DFT results

When a freestanding 4.01-nm-thick (110)-oriented thin film of cubic molybdenum (Mo) [Im-3m] (18 ML thick) is calculated with r²SCAN (remark: this method missed its lab check on elements' work functions), the Φ is 4.55 eV.

When pseudomorphic Zn on TiN(111), with a full layer of O in the places of the next N (1 monolayer) is calculated with r2SCAN+rVV10 (remark: an idealized termination), the electron work function is 4.42 eV, the shortest adlayer–O(substrate) interatomic distance, first adlayer is 2.09 Å, the net atomic charge from Bader analysis, per first-layer atom is 0.26 e and the abs(μ_spin) per atom (Hirshfeld, top layer) is 0.00 Bohr magnetons.

When the Si-terminated IrSi(011) surface with adsorbed N atoms (lattice axes b < a < c) (supercell area of 1.57 nm²) is calculated with rev-vdW-DF2, the work function Φ at 0.6 nm⁻² is 5.00 eV and the q_Bader per adsorbate (average, 0.6 nm⁻²) is -1.28 e.

When Co(0001) at full monolayer H* coverage on fcc sites (surface cell area 0.84 nm²) is calculated with r2SCAN+rVV10, the electron work function is 4.83 eV.

We ran RPBE on rescaled r2SCAN geometries on a free-standing wire, 0.55 nm across and running along [110], of tetragonal dimolybdenum nitride (Mo2N) [I41/amd] (Mo8N4 per period, 12 atoms in total) (remark: this method missed its lab check on elements' work functions; partly reconstructed from the ideal cut; counted from a Fermi level inside its gap) and found that its Φ is 3.79 eV.

We ran RPBE//r2SCAN+rVV10 on N-adsorbed Al(110) (θ = 1.1 N/nm², initially adsorbate-free surface) (0.90 nm² supercell) (remark: r2SCAN+rVV10 missed its lab check on level shifts) and found that its WF is 3.99 eV and its Δφ vs. the unmodified surface is -0.04 eV.

When Cl/NiSi(010) (atomic adlayer, Ni/Si-terminated surface, b < a < c) (supercell area of 1.16 nm²) is calculated with rev-vdW-DF2, the work function Φ at 6.9 nm⁻² is 5.54 eV, the q_Bader per adsorbate (average, 6.9 nm⁻²) is -0.66 e, the work function Φ at 8.7 nm⁻² is 5.66 eV, the q_Bader per adsorbate (average, 8.7 nm⁻²) is -0.61 e, the work function Φ at 10.4 nm⁻² is 5.74 eV and the q_Bader per adsorbate (average, 10.4 nm⁻²) is -0.59 e.

We ran r2SCAN+rVV10 on bare TiN(100) following fluorine adsorption, 11.2 × 10¹⁴ cm⁻² F added (0.71 nm² supercell) (remark: the slab may be too thin) and found that its WF is 7.29 eV and its Δφ vs. the unmodified surface is 4.49 eV.